Calculated properties

## IrIn2 (I4/mcm)
GGA-PBEsol results
density of states within about 0.2 eV of the Fermi level: 0.484 states/eV per atom
shear modulus (Hill average): 44.94 GPa
Young's modulus (Hill average): 119.3 GPa
elastic constant C11: 162.5 GPa
elastic constant C12: 113.7 GPa
elastic constant C13: 72.55 GPa

## BaCu₄P₂ (R-3m)
vdW-DF3-opt2 results
density of states within about 0.4 eV of the Fermi level: 0.275 states/eV per atom